B at the Σ17 (410)[001] symmetric tilt grain boundary in fcc Cu (1.26 solutes per nm² of boundary) was studied in PBEsol (remark: the same calculation in r2SCAN missed its lab check), where its segregation energy from its most stable site in bulk Cu (negative if bound) (most stable site) equals -1.64 eV.